First-principles data

trigonal ZnMgO2 (No. 156), T/K = 600
functional: r²SCAN
lattice thermal conductivity κ_L in the a direction: 23 W/mK
κ_L along b: 23 W/mK
lattice part of the thermal conductivity along c: 16 W/mK

monoclinic BiGa2AlB4O12 (No. 5), T/K = 600
functional: r²SCAN
lattice thermal conductivity κ_L in the a direction: 3.4 W/mK
κ_L along b: 3.5 W/mK
lattice part of the thermal conductivity along c: 3.5 W/mK

orthorhombic SrLiSb (No. 62)
functional: HSE06 + spin-orbit coupling
electrical conductivity per relaxation time σ/τ of the undoped material at 600 K: 0.00020 ×10¹⁸ per Ω m s
electrical conductivity per relaxation time σ/τ of the undoped material at 900 K: 0.010 ×10¹⁸ per Ω m s

monoclinic Ca3Si2P4 (No. 14), T/K = 600
functional: r²SCAN
cubic force at classical thermal amplitudes (% of harmonic): 25
% of heat-carrying phonon scattering from 4ph processes: 8
coherences' conductivity κ_C as a percentage of total lattice thermal conductivity: 17

orthorhombic Ti3Bi2La2O12 (No. 42)
functional: r²SCAN
maximum longitudinal piezoelectric modulus e: 5.63 C/m²
largest longitudinal piezoelectric modulus d: 28.6 pC/N
magnitude of d_h: 26.0 pC/N
maximum longitudinal piezoelectric voltage coefficient g_33*: 20.0 mV m/N
largest squared thickness coupling factor: 10.4 %

hexagonal SnHgCa (No. 186)
functional: r²SCAN + spin-orbit coupling
remark: The undoped crystal's own electrons and holes change the coefficient by 10 μV/K or more up to 10²⁰ per cm³ at 300 K, up to 10²⁰ at 600 K and up to 10²⁰ at 900 K, and the second set's often at heavier doping and lower temperature too. Those values, of which some even have their sign reversed, hang on the overlap, and on giving electrons and holes the same relaxation time. r2SCAN can close a real gap. HSE06 gives these bands no gap
Seebeck coefficient S_a of the undoped material at room temperature: -48 uV/K
Seebeck coefficient S_a of the undoped material at 600 K: -65 uV/K
Seebeck coefficient S_a of the undoped material at 900 K: -74 uV/K
undoped thermopower at room temperature with ∇T along c: -17 uV/K
undoped thermopower at 600 K with ∇T along c: -22 uV/K
undoped thermopower at 900 K with ∇T along c: -22 uV/K

monoclinic CrFeY2O6 (No. 14)
functional: r²SCAN+U
u_rms(Y) along a at 298 K: 0.067 angstrom
rms displacement of Y along the b axis at 298 K: 0.061 angstrom
root mean square atomic displacement (Y, ∥ c, 298 K): 0.069 angstrom
u_rms(Fe) along a at 298 K: 0.063 angstrom
rms displacement of Fe along the b axis at 298 K: 0.063 angstrom
root mean square atomic displacement (Fe, ∥ c, 298 K): 0.062 angstrom

monoclinic ZrCu2TeSeS (No. 12), p-type transport
functional: HSE06 + spin-orbit coupling
S (900 K, doping 1e+18 cm⁻³): 346 uV/K
S (900 K, doping 1e+19 cm⁻³): 335 uV/K
S (900 K, doping 1e+20 cm⁻³): 150 uV/K

orthorhombic Zn7P10 (No. 43)
functional: r²SCAN + spin-orbit coupling
electrical conductivity per relaxation time σ/τ of the undoped material at 900 K: 0.00027 ×10¹⁸ per Ω m s

triclinic GaZn3AgS5 (No. 1), p-type transport
functional: r²SCAN + spin-orbit coupling
S (900 K, doping 1e+18 cm⁻³): 739 uV/K
S (900 K, doping 1e+19 cm⁻³): 541 uV/K
S (900 K, doping 1e+20 cm⁻³): 344 uV/K
S (900 K, doping 1e+21 cm⁻³): 154 uV/K

YNiAl (P-62m)
functional: r²SCAN
electron-phonon resistivity at 300 K: 39.0 uOhm cm

monoclinic Mo2CuSbO8 (No. 15), p-type transport
functional: HSE06 + spin-orbit coupling
remark: The holes are so heavy that they may hop rather than move in bands, which the calculation assumes
S (600 K, doping 1e+18 cm⁻³): 803 uV/K
S (600 K, doping 1e+19 cm⁻³): 604 uV/K
S (600 K, doping 1e+20 cm⁻³): 406 uV/K
S (600 K, doping 1e+21 cm⁻³): 204 uV/K

rhombohedral ZnPt2PdSc4 (No. 166)
functional: PBEsol + spin-orbit coupling
superconducting energy gap: 0.12 meV
London length λ_L: 62 nm
coherence length in the superconducting state: 460 nm
renormalized Sommerfeld coefficient γ_0(1 + λ_ep): 17 mJ/(K² mol of formula units)
D(E_F) including both spins: 0.59 per eV per atom
Drude plasma frequency: 3.9 eV

Cu2Mg7O9 (P-1)
functional: r²SCAN
ΔH_f: -2.44 eV/atom

orthorhombic Lu2CaO4 (No. 62)
functional: r²SCAN
calculated bandgap energy: 4.04 eV

rhombohedral ErLiS2 (No. 166), free carriers (electrons)
functional: HSE06
maximum PF/τ at room temperature: 11 ×10¹⁰ W/(m K² s)
maximum PF/τ at 600 K: 31 ×10¹⁰ W/(m K² s)
maximum PF/τ at 900 K: 56 ×10¹⁰ W/(m K² s)

tetragonal zinc indium telluride (ZnIn2Te4) (No. 121)
functional: r²SCAN and r²SCAN+rVV10
largest linear electro-optic coefficient: 6.51 pm/V
maximum electro-optic figure of merit n³r: 169 pm/V
largest n³r divided by the dielectric constant along the field: 14.3 pm/V

Cd2SeS (P-4m2), electrons
functional: HSE06 + spin-orbit coupling
S (300 K, doping 1e+18 cm⁻³): -245 uV/K
S (300 K, doping 1e+19 cm⁻³): -89 uV/K
S (300 K, doping 1e+20 cm⁻³): -24 uV/K

orthorhombic CdSr2As2 (No. 36)
functional: r²SCAN and r²SCAN+rVV10
largest linear electro-optic coefficient: 1.01 pm/V
maximum electro-optic figure of merit n³r: 26.0 pm/V
largest n³r divided by the dielectric constant along the field: 1.68 pm/V

rock-salt thulium monophosphide, free carriers (electrons)
functional: HSE06
S (300 K, doping 1e+18 cm⁻³): -6 uV/K
S (300 K, doping 1e+19 cm⁻³): -6 uV/K
S (300 K, doping 1e+20 cm⁻³): -8 uV/K
S (300 K, doping 1e+21 cm⁻³): -16 uV/K

YMnGaO5 (Pbam)
functional: r²SCAN+U and HSE06
static relative permittivity: 13.2

rhombohedral Cd4RbAs3 (No. 166), free carriers (electrons)
functional: r²SCAN + spin-orbit coupling
remark: The undoped crystal's own electrons and holes change the coefficient by 10 μV/K or more up to 10¹⁹ per cm³ at 300 K, up to 10¹⁹ at 600 K and up to 10¹⁹ at 900 K, and the second set's often at heavier doping and lower temperature too. Those values hang on the gap, and on giving electrons and holes the same relaxation time. r2SCAN usually makes a gap too narrow
S (300 K, doping 1e+18 cm⁻³): -103 uV/K
S (300 K, doping 1e+19 cm⁻³): -121 uV/K
S (300 K, doping 1e+20 cm⁻³): -19 uV/K

monoclinic ditantalum pentoxide (Ta2O5) (No. 8)
functional: r²SCAN
highest phonon frequency ω_max: 958 cm⁻¹
highest longitudinal-optic mode frequency at the Brillouin zone centre: 954 cm⁻¹
mean phonon frequency: 392 cm⁻¹
Debye temperature from the first moment of the phonon density of states: 752 K
largest gap in the vibrational density of states (VDOS): 0 cm⁻¹
zero-point vibrational energy: 72.9 meV atom⁻¹

monoclinic Be2RbP3O10 (No. 15), T/K = 600
functional: r²SCAN
phonon frequency below which 50% of the heat is carried: 88 cm⁻¹
phonon frequency below which 90% of the heat is carried: 481 cm⁻¹